Formula & Space group & System & Theory & Remark & N's acceptor level above the valence-band top [eV] & Defect's deepest level, from the nearer band edge [eV] \\
\hline
orthorhombic ordered BeTe0.25Se0.75 & Pmn21, no. 31 & N_Se & a hydrogen-like model (on r²SCAN+rVV10's band mass) & a hydrogen-like estimate & 0.12 & 0.12 \\